First-principles data

With HSE06, we obtain for Rb3Mo2N5 (R-3c) an E_f of -0.34 eV/atom. With r2SCAN+U, we obtain for Na2CuAuO4 (P2/m) an E_f of -1.02 eV/atom. Calculations on Cs5AgSi3Te9 (P213) with r2SCAN+rVV10 yield an E_f of -0.66 eV/atom. With r2SCAN, we obtain for Ti2TlC (R-3m) an E_f of -0.66 eV/atom. Calculations on ErLuTe2 (R-3m) with PBEsol yield an E_f of -1.19 eV/atom. With r2SCAN, we obtain for full-Heusler Fe2VGe an E_f of -0.14 eV/atom. With r2SCAN+rVV10, we obtain for Ag3AuGa4Te8 (P1) an E_f of -0.28 eV/atom. With r2SCAN+rVV10, we obtain for LiSrB2 (I4/mmm) an E_f of -0.08 eV/atom.